At the PBE level, NbWC2 (space group R-3m, rhombohedral) shows a density of states within about 0.2 eV of the Fermi energy of 0.429 states/eV per atom and a mean Fermi velocity ⟨vF⟩ of 6.949 10⁵ m/s.
At the PBE level, Ni2ZrHfSi4 (space group Pm, monoclinic) (ε_biax = +3% in the (001) plane) shows a density of states within about 0.2 eV of the Fermi energy of 0.340 states/eV per atom.
According to WC, YNiAl (space group P-62m) has a density of states within about 0.2 eV of the Fermi energy of 0.772 states/eV per atom.
At the PBE level, Ga3PAsSb (space group P3m1, trigonal) (constrained to the Al3PAsSb lattice) shows a density of states within about 0.2 eV of the Fermi energy of 0.024 states/eV per atom.
According to rev-vdW-DF2, CdI2-type FeBr2 has a density of states within about 0.2 eV of the Fermi energy of 0.941 states/eV per atom, a mean Fermi velocity ⟨vF⟩ of 1.236 10⁵ m/s, a spin polarization near the Fermi level of -100 % and a maximum atom-resolved spin moment of 3.452 Bohr magnetons. Measurements on it find an ordered moment of 4.4 μB (CdI2 type, for Fe, extrapolated to 0 K).
At the MS2 level, Mo3TiN4 (space group P-6m2, hexagonal) shows a density of states within about 0.2 eV of the Fermi energy of 0.424 states/eV per atom.
At the PBEsol level, a two-dimensional crystal of Cr3Se4 shows a density of states within about 0.2 eV of the Fermi energy of 0.456 states/eV per atom, a spin polarization near the Fermi level of 93.03 % and a maximum atom-resolved spin moment of 3.285 Bohr magnetons.
At the r2SCAN level, PtVSi (space group F-43m, cubic) (constrained to the VCoSi lattice) shows a density of states within about 0.2 eV of the Fermi energy of 0.507 states/eV per atom, a mean Fermi velocity ⟨vF⟩ of 2.589 10⁵ m/s, a spin polarization near the Fermi level of 87.00 % and a maximum atom-resolved spin moment of 0.980 Bohr magnetons.